Calculated properties

| Compound | Space group | Case | Method | Remark | Result |
|---|---|---|---|---|---|
| GeBiInSe4 | I-4m2, no. 119 | - | PET-MAD-S 1.6 (machine-learned potential) | - | lowest optical-branch frequency at the BZ center (negative for an imaginary mode) -119.7 1/cm |
| Ni2Ge3 | P-3m1, no. 164 | - | PET-OMat-S (machine-learned potential) | - | lowest optical-branch frequency at the BZ center (negative for an imaginary mode) 78.13 1/cm |
| Cu2ScAlO4 | P-3m1 | - | PBEsol | - | lowest optical-branch frequency at the BZ center (negative for an imaginary mode) 57.06 1/cm; mean high-frequency relative permittivity 5.899 |
| HfTa5C6 | P-3m1, no. 164 | - | PET-OMat-S (machine-learned potential) | - | lowest optical-branch frequency at the BZ center (negative for an imaginary mode) 72.01 1/cm |
| ordered Ga0.5Al0.5N | P3m1, no. 156 | uniaxial [1-100] strain of +1% | PET-OMat-S+D3(BJ) (machine-learned potential) | - | lowest optical-branch frequency at the BZ center (negative for an imaginary mode) 181.6 1/cm |
| FePb2TaO6 | Fm-3m, no. 225 | - | PBEsol | not the ground state | lowest optical-branch frequency at the BZ center (negative for an imaginary mode) -101.6 1/cm |
| 2H-CuInO2 | P63/mmc | - | PET-OMat-S (machine-learned potential) | - | lowest optical-branch frequency at the BZ center (negative for an imaginary mode) 41.48 1/cm |
| ZrSe2 (zirconium diselenide) | P-3m1, no. 164 | uniaxial [1-100] strain of -1% | LDA | - | lowest optical-branch frequency at the BZ center (negative for an imaginary mode) 105.9 1/cm |
| YAlO3 (yttrium orthoaluminate) | I4/mcm, no. 140 | - | PBEsol+D3(BJ)-ATM | - | lowest optical-branch frequency at the BZ center (negative for an imaginary mode) -167.2 1/cm |
| Al3As2Sb | Imm2 | +2% biaxial strain in the (001) plane | PBEsol | - | lowest optical-branch frequency at the BZ center (negative for an imaginary mode) 74.20 1/cm |
| TiCl3 | - | sheet | SevenNet-0+D3(BJ) (machine-learned potential) | - | lowest optical-branch frequency at the BZ center (negative for an imaginary mode) 17.16 1/cm |
| ordered PtSe0.5Te0.5 | - | 2D slab, at the lattice parameters of Pt2STe | LDA | - | lowest optical-branch frequency at the BZ center (negative for an imaginary mode) 100.7 1/cm |
| NbWTe4 | P-6m2, no. 187 | - | rVV10 | - | lowest optical-branch frequency at the BZ center (negative for an imaginary mode) 21.26 1/cm |
| BeSeO4 (beryllium selenate) | I-4, no. 82 | - | MACE-MPA-0 (machine-learned potential) | - | lowest optical-branch frequency at the BZ center (negative for an imaginary mode) 168.0 1/cm |
| NbBi | I41md | +1.6% biaxial strain in the (001) plane, other dimensions held | PBE | - | lowest optical-branch frequency at the BZ center (negative for an imaginary mode) 78.59 1/cm |
| ordered Ta0.5Nb0.5MoP2 | Amm2, no. 38 | - | MACE-MPA-0 (machine-learned potential) | - | lowest optical-branch frequency at the BZ center (negative for an imaginary mode) 100.6 1/cm |